Computed values

CaCo2Si2 (I4/mmm) (+3% uniaxial strain along [110], other dimensions held) was studied in MACE-MPA-0 (machine-learned potential) (remark: without LO-TO splitting), where its maximum zone-center phonon frequency (no LO-TO splitting) equals 322 cm⁻¹. Cu4ScIn (No. 216) was studied in HISS (remark: without LO-TO splitting), where its maximum zone-center phonon frequency (no LO-TO splitting) equals 298 cm⁻¹. Within HSE06 hybrid DFT, SnCo4Ag (No. 216) (remark: doubtful; without LO-TO splitting) is found to have a maximum zone-center phonon frequency (no LO-TO splitting) of 385 cm⁻¹. Al2PBi (I-42d) was studied in PET-OMat-S (machine-learned potential) (remark: without LO-TO splitting), where its maximum zone-center phonon frequency (no LO-TO splitting) equals 399 cm⁻¹. Within rVV10, MoHfSe2Te2 (No. 156) (remark: without LO-TO splitting) is found to have a maximum zone-center phonon frequency (no LO-TO splitting) of 238 cm⁻¹. BeCdO2 (I-42d) (at 3 GPa) was studied in GGA-PBEsol (remark: without LO-TO splitting), where its maximum zone-center phonon frequency (no LO-TO splitting) equals 721 cm⁻¹. CaBaS2O8 (No. 148) was studied in GGA-PBEsol (remark: without LO-TO splitting), where its maximum zone-center phonon frequency (no LO-TO splitting) equals 1145 cm⁻¹. Within PET-OMAD-S (machine-learned potential), Al2GaB2P5 (No. 44) (remark: without LO-TO splitting) is found to have a maximum zone-center phonon frequency (no LO-TO splitting) of 675 cm⁻¹.